Al$_4$AsSb$_3$ (P3m1, trigonal), [0001] axis strained uniaxially by +3%; mBJ; theoretical band gap E$_g$: 0.9 eV